DFT results

CuPt-ordered Ga0.5Al0.5As by r2SCAN => lattice thermal conductivity along a at 300 K by the Boltzmann equation in r2SCAN 46.22 W/(m K), lattice thermal conductivity along b at 300 K by the Boltzmann equation in r2SCAN 46.22 W/(m K), lattice thermal conductivity along c at 300 K by the Boltzmann equation in r2SCAN 39.27 W/(m K), free path beyond which half of the heat is carried at 300 K by the Boltzmann equation in r2SCAN 187.0 nm, mean lattice thermal conductivity with one isotope of each element at 300 K by the Boltzmann equation in r2SCAN 44.78 W/(m K), share of the heat-carrying phonons' scattering that is by four-phonon collisions at 300 K by the Boltzmann equation in r2SCAN 10.1 %; vs experiment: Ga0.5Al0.5As (alloy, F-43m): thermal conductivity = 11 W/(m K) (alloy)
chalcopyrite ZnGeP2 by HSE06+D3 => theoretical least direct gap 1.97 eV, density 4.28 g/cm³, energy above competing phases -49 meV/atom; vs experiment: smallest direct gap = 2.34 eV (300 K, reflectance spectra), density = 4.17 g/cm³ (chalcopyrite)
Ag2GeTe3(001) surface [Cmc2_1, No. 36] by r2SCAN+rVV10 (remark: may be polar) => surface energy 0.41 J/m2
ScTaC [P-3m1, No. 164] by r2SCAN => energy of formation -0.63 eV/atom
Ga2SeS [P-3m1] by HSE06 with spin-orbit coupling where it matters, averaged at 300 K, over all directions => mean hole mass in HSE06 0.47 mₑ
NiIn2GeO6 [P2_1/c, No. 14] by r2SCAN+U => net moment 0.00 μB/atom
Na3InO3 [P2_1/c, No. 14] by r2SCAN => theoretical band gap 2.18 eV
TbSbO4 [P-1, No. 2] by r2SCAN => lattice thermal conductivity in its best direction at 300 K by the Boltzmann equation in r2SCAN 6.13 W/(m K)
ordered Mg0.75Hg0.25Te [I-42m, No. 121], temperature: 600, bands: hse06, carriers: holes, doping: 19 by strained cells' stresses (r2SCAN+rVV10) => longitudinal modulus, as AMSET was given it 57 GPa
Cr2GaC(0001) surface [P6_3/mmc, No. 194] by r2SCAN => surface energy 2.07 J/m2
Pr6MoO12 [R-3] by r2SCAN => lattice thermal conductivity in its best direction at 300 K by the Boltzmann equation in r2SCAN 3.64 W/(m K)
ZnBeSe2 [I-42d, No. 122] by r2SCAN+rVV10 => bulk modulus 74 GPa
alpha-quartz SiO2 [P3221], temperature: 300 by Boltzmann equation in the hybrid HSE06 => mean lattice thermal conductivity at 300 K by the Boltzmann equation in HSE06 4.74 W/(m K), lattice thermal conductivity in its worst direction at 300 K by the Boltzmann equation in HSE06 3.99 W/(m K), ratio of the best direction's lattice thermal conductivity to the worst's at 300 K by the Boltzmann equation in HSE06 1.56, mean width of the phonons, as a share of their frequency, at 300 K by the Boltzmann equation in HSE06 2.30 %, share of the lattice thermal conductivity that is tunnelling between modes at 300 K by the Boltzmann equation in HSE06 9.00 %; vs experiment: thermal conductivity = 7.5 W/(m K) (quartz, 298 K, approximate)
CaBi2 [Cmcm, No. 63] by the Boltzmann equation for a metal (on r2SCAN's electron-phonon coupling, with PBEsol's spin-orbit correction) => mean free path of electrons at 300 K in r2SCAN, with any correction for spin-orbit coupling 4.0 nm, phonon-limited resistivity at 300 K in r2SCAN, with any correction for spin-orbit coupling 90.03 μΩ cm, resistivity at 300 K of a square wire 8 nm wide in r2SCAN, with any correction for spin-orbit coupling 92.9 μΩ cm, Drude lifetime of the electrons at 300 K in r2SCAN, with any correction for spin-orbit coupling 4.9 fs, ratio of the highest to the lowest resistivity by direction 3.31, phonon-limited resistivity at 300 K along the best direction 67.39 μΩ cm
InAlSb2 [P-4m2] by fully quasi-harmonic phonons in HSE06 (with r2SCAN's k-mesh correction) => mean linear thermal expansion at 300 K in the full quasi-harmonic approximation by HSE06 5.2 10⁻⁶/K
La3GaO6 [Cmc2_1, No. 36] by Boltzmann equation in r2SCAN => share of the lattice thermal conductivity that is tunnelling between modes at 300 K by the Boltzmann equation in r2SCAN 11.48 %, ratio of the best direction's lattice thermal conductivity to the worst's at 300 K by the Boltzmann equation in r2SCAN 1.65, lattice thermal conductivity in its worst direction at 300 K by the Boltzmann equation in r2SCAN 2.54 W/(m K), mean width of the phonons, as a share of their frequency, in r2SCAN at 300 K 2.6 %, mean lattice thermal conductivity at 300 K by the Boltzmann equation in r2SCAN 3.23 W/(m K)
Ga2SnTe [I-42d, No. 122] by AMSET without the carriers' screening of phonons (r2SCAN's bands fitted to HSE06's, with spin-orbit coupling) => mobility of holes at 600 K by AMSET 150 cm²/(V s), peak power factor with holes at 600 K by AMSET 37.0 μW/(cm K²), Seebeck coefficient with 10¹⁹ holes per cm³ at 600 K by AMSET 336 μV/K, peak figure of merit with holes at 600 K for an assumed lattice 1.13, mobility of holes at 600 K by AMSET along the second-best axis 143 cm²/(V s), rate at which polar phonons scatter holes in the pure crystal at 600 K 23.4 per ps
Ba2ZnSb2 [Ibam, No. 72] by HSE06 => theoretical least direct gap 0.99 eV
Nb6AlSn [Pm-3, No. 200] by r2SCAN => shear modulus 46 GPa, Young's modulus 125 GPa
TlAgCd2Se4(11-1) surface [Cm, No. 8] by r2SCAN+rVV10 => surface energy 0.38 J/m2
CaCu2O4 [I4_1/a, No. 88] by HSE06, without spin-orbit coupling => theoretical band gap in the photodiode 2.25 eV
Ba2Ga3Sn [P3m1], (01-12) surface by r2SCAN => surface energy 0.60 J/m2
CsPbLaF6 [Imm2] by r2SCAN => density 5.79 g/cm³, energy above competing phases 46 meV/atom, cohesive energy 4.88 eV/atom
SmAuAs2 [Pnma, No. 62] by r2SCAN => volume 21.4 Å³/atom